| Crystal | Space group | Case | Theory | Remark | Result |
|---|---|---|---|---|---|
| α-Al2O3 | R-3c | Cu on Al's site, neutral, 2 unpaired electrons, 1e20 defects/cm³ | PBEsol (partly with r2SCAN force constants) + T-matrix and Boltzmann transport | the same calculation in r2SCAN missed its lab check; leaves out scattering by the defect's spin or reorientation | mean inverse phonon lifetime at 2 THz from defect-induced force-constant changes alone 0.063 ns⁻¹; mean inverse phonon lifetime at 3 THz from defect-induced force-constant changes alone 0.33 ns⁻¹; mean inverse phonon lifetime at 4 THz from defect-induced force-constant changes alone 1.1 ns⁻¹; mean inverse phonon lifetime at 6 THz from defect-induced force-constant changes alone 8.6 ns⁻¹; mean inverse phonon lifetime at 8 THz from defect-induced force-constant changes alone 19 ns⁻¹; mean inverse phonon lifetime at 12 THz from defect-induced force-constant changes alone 38 ns⁻¹ |
| 4H-carborundum | - | P atom occupying a Si lattice site (P_Si), 4H phase, silicon k position, q = +1, 1×10²⁶ defects/m³, no scattering by free electrons or holes | r2SCAN + T-matrix and Boltzmann transport | this method missed its lab check on dopants that give free carriers; the defect's scattering is probably a little low | mean inverse phonon lifetime at 2 THz from defect-induced force-constant changes alone 0.0033 ns⁻¹; mean inverse phonon lifetime at 3 THz from defect-induced force-constant changes alone 0.018 ns⁻¹; mean inverse phonon lifetime at 4 THz from defect-induced force-constant changes alone 0.064 ns⁻¹; mean inverse phonon lifetime at 6 THz from defect-induced force-constant changes alone 0.49 ns⁻¹; mean inverse phonon lifetime at 8 THz from defect-induced force-constant changes alone 3.2 ns⁻¹; mean inverse phonon lifetime at 12 THz from defect-induced force-constant changes alone 9.5 ns⁻¹ |
| corundum-type gallia | - | P atom occupying a Ga lattice site (P_Ga), neutral point defects, number density 1·10²⁰ cm⁻³ | r2SCAN + T-matrix and Boltzmann transport | this method missed its lab check | mean inverse phonon lifetime at 1.5 THz from defect-induced force-constant changes alone 1.4 ns⁻¹; mean inverse phonon lifetime at 2 THz from defect-induced force-constant changes alone 5.0 ns⁻¹; mean inverse phonon lifetime at 3 THz from defect-induced force-constant changes alone 59 ns⁻¹; mean inverse phonon lifetime at 4 THz from defect-induced force-constant changes alone 100 ns⁻¹; mean inverse phonon lifetime at 6 THz from defect-induced force-constant changes alone 100 ns⁻¹; mean inverse phonon lifetime at 8 THz from defect-induced force-constant changes alone 120 ns⁻¹ |
| wurtzite zinc(II) oxide | P6_3mc | Ca atom occupying a Zn lattice site (Ca_Zn), neutral point defects, number density 1·10²⁰ cm⁻³ | PBEsol (partly with r2SCAN force constants) + T-matrix and Boltzmann transport | the same calculation in r2SCAN missed its lab check; the longest shear waves are probably too slow | mean inverse phonon lifetime at 0.5 THz from defect-induced force-constant changes alone 0.063 ns⁻¹; mean inverse phonon lifetime at 1 THz from defect-induced force-constant changes alone 0.82 ns⁻¹ |
| diamond (carbon) | - | substitutional I atom (I_C), defect charge +1, concentration 1e20 cm⁻³, carrier-phonon scattering not included | PBEsol (partly with r2SCAN force constants) + T-matrix and Boltzmann transport | the same calculation in r2SCAN missed its lab check on dopants that give free carriers; from a small supercell, whose images affect the defect strongly; the force constants are rough | mean inverse phonon lifetime at 4 THz from defect-induced force-constant changes alone 2.3 ns⁻¹; mean inverse phonon lifetime at 6 THz from defect-induced force-constant changes alone 17 ns⁻¹; mean inverse phonon lifetime at 8 THz from defect-induced force-constant changes alone 100 ns⁻¹; mean inverse phonon lifetime at 12 THz from defect-induced force-constant changes alone 210 ns⁻¹; mean inverse phonon lifetime at 16 THz from defect-induced force-constant changes alone 170 ns⁻¹; mean inverse phonon lifetime at 24 THz from defect-induced force-constant changes alone 140 ns⁻¹ |
| zinc-blende BP | F-43m | interstitial Si, neutral, 1e20 defects/cm³ | PBEsol (partly with r2SCAN force constants) + T-matrix and Boltzmann transport | the same calculation in r2SCAN missed its lab check; from a small supercell, whose images affect the defect strongly | mean inverse phonon lifetime at 1.5 THz from defect-induced force-constant changes alone 0.11 ns⁻¹; mean inverse phonon lifetime at 2 THz from defect-induced force-constant changes alone 0.38 ns⁻¹; mean inverse phonon lifetime at 3 THz from defect-induced force-constant changes alone 2.6 ns⁻¹; mean inverse phonon lifetime at 4 THz from defect-induced force-constant changes alone 14 ns⁻¹; mean inverse phonon lifetime at 6 THz from defect-induced force-constant changes alone 140 ns⁻¹; mean inverse phonon lifetime at 8 THz from defect-induced force-constant changes alone 110 ns⁻¹ |
| wurtzite AlN | P63mc | K on Al's site, charge -2, no free-carrier scattering, 1e20 defects/cm³ | PBEsol (partly with r2SCAN force constants) + T-matrix and Boltzmann transport | the same calculation in r2SCAN missed its lab check on dopants that give free carriers; the defect's scattering is probably a little low | mean inverse phonon lifetime at 2 THz from defect-induced force-constant changes alone 2.3 ns⁻¹; mean inverse phonon lifetime at 3 THz from defect-induced force-constant changes alone 28 ns⁻¹; mean inverse phonon lifetime at 4 THz from defect-induced force-constant changes alone 320 ns⁻¹; mean inverse phonon lifetime at 6 THz from defect-induced force-constant changes alone 140 ns⁻¹; mean inverse phonon lifetime at 8 THz from defect-induced force-constant changes alone 120 ns⁻¹; mean inverse phonon lifetime at 12 THz from defect-induced force-constant changes alone 100 ns⁻¹ |
| diamond cubic elemental silicon | - | substitutional Nb atom (Nb_Si), charge state +1, off-center Nb, free-carrier scattering neglected, defect concentration 1×10²⁰ cm⁻³ | r2SCAN + T-matrix and Boltzmann transport | this method missed its lab check on dopants that give free carriers | mean inverse phonon lifetime at 1 THz from defect-induced force-constant changes alone 0.18 ns⁻¹; mean inverse phonon lifetime at 1.5 THz from defect-induced force-constant changes alone 1.0 ns⁻¹; mean inverse phonon lifetime at 2 THz from defect-induced force-constant changes alone 3.8 ns⁻¹; mean inverse phonon lifetime at 3 THz from defect-induced force-constant changes alone 43 ns⁻¹; mean inverse phonon lifetime at 4 THz from defect-induced force-constant changes alone 120 ns⁻¹; mean inverse phonon lifetime at 6 THz from defect-induced force-constant changes alone 110 ns⁻¹ |
| zinc-blende InP | F-43m | C on In's site, neutral, 1 unpaired electron, C relaxed off the site, 1e20 defects/cm³ | r2SCAN + T-matrix and Boltzmann transport | this method missed its lab check; leaves out scattering by the defect's spin or reorientation | mean inverse phonon lifetime at 0.5 THz from defect-induced force-constant changes alone 0.050 ns⁻¹; mean inverse phonon lifetime at 1 THz from defect-induced force-constant changes alone 1.6 ns⁻¹; mean inverse phonon lifetime at 1.5 THz from defect-induced force-constant changes alone 25 ns⁻¹; mean inverse phonon lifetime at 2 THz from defect-induced force-constant changes alone 63 ns⁻¹; mean inverse phonon lifetime at 3 THz from defect-induced force-constant changes alone 100 ns⁻¹ |
| wurtzite gallium(III) nitride | - | O in an interstitial position (O_i), neutral point defects, number density 1·10²⁰ cm⁻³ | r2SCAN + T-matrix and Boltzmann transport | this method missed its lab check; rough, as an atom is too loosely held to be harmonic | mean inverse phonon lifetime at 1 THz from defect-induced force-constant changes alone 0.53 ns⁻¹; mean inverse phonon lifetime at 1.5 THz from defect-induced force-constant changes alone 3.6 ns⁻¹; mean inverse phonon lifetime at 2 THz from defect-induced force-constant changes alone 18 ns⁻¹; mean inverse phonon lifetime at 3 THz from defect-induced force-constant changes alone 94 ns⁻¹; mean inverse phonon lifetime at 4 THz from defect-induced force-constant changes alone 57 ns⁻¹; mean inverse phonon lifetime at 6 THz from defect-induced force-constant changes alone 32 ns⁻¹ |